- InGa2AlTe4 (space group P3m1, no. 156): vdW-DF-cx E_f -0.29 eV per atom
- Cu2SiP2Cl2 (space group Fmm2, no. 42): PBE E_f -0.25 eV per atom
- Sr2Cu2SiGe (space group Pmm2, no. 25): PBEsol E_f -0.38 eV per atom
- Ba2SnTiO6 (space group P4/mmm, no. 123): r2SCAN (remark: doubtful: it includes the strain energy of another functional's geometry) E_f -2.91 eV per atom
- huntite-type YGa3B4O12 (space group R32, no. 155): MACE-MPA-0 (machine-learned potential) E_f -2.53 eV per atom
- Hf3SnO8 (space group Amm2, no. 38): LDA E_f -3.46 eV per atom
- Mg2GeSiO6 (space group R3, no. 146): r2SCAN E_f -2.64 eV per atom
- HfSi2N4 (space group P21/m, no. 11): PET-OMAD-S (machine-learned potential) E_f -1.28 eV per atom
- In3Al4NAs6 (space group R3m, no. 160): PET-OMAD-S+D3(BJ) (machine-learned potential) E_f -0.13 eV per atom
- Ba2LaRuO6 (space group P-1, no. 2): PBEsol E_f -2.46 eV per atom
- BaRu2P2 (space group I4/mmm): revPBE E_f -0.96 eV per atom
- NbSn2S6 (space group P-3m1, no. 164): LDA (remark: doubtful: it includes the strain energy of another functional's geometry) E_f -0.70 eV per atom
- Hf2VC3 (space group P2/m): PBEsol E_f -0.70 eV per atom
- CsPt2S3 (space group R-3m, no. 166): LDA (remark: doubtful: it includes the strain energy of another functional's geometry) E_f -0.81 eV per atom
- AuInS3 (space group C2/c, no. 15): PBEsol E_f -0.25 eV per atom
- BaPd2P2 (space group P4/mmm, no. 123): LDA (remark: doubtful: it includes the strain energy of another functional's geometry) E_f -0.85 eV per atom
- Sc2InAlN4 (space group R-3m, no. 166), R-3m ordered phase, 20% dissimilar pairs: PET-MAD-S 1.6 (machine-learned potential) E_f -1.40 eV per atom
- Pt4Pd2Ge3 (space group Amm2, no. 38): PET-OMat-S (machine-learned potential) E_f -0.41 eV per atom
- Pt3B (space group Pnma, no. 62): PBEsol E_f -0.18 eV per atom
- Mn5CuSe6 (space group R-3, no. 148): PBE (remark: not the ground state) E_f -0.33 eV per atom
- CsBe3CoF9 (space group P-6c2, no. 188): PBE+U E_f -3.27 eV per atom
- Zn3S2Se (space group P3m1, no. 156): MACE-MPA-0 (machine-learned potential) E_f -0.77 eV per atom
- BaSrHgAs2 (space group P3m1, no. 156): PET-OMAD-S (machine-learned potential) E_f -0.80 eV per atom
- Hf3CN2 (space group C2/m), C2/m order with 39% unlike pairs: PET-OMAD-S (machine-learned potential) E_f -1.69 eV per atom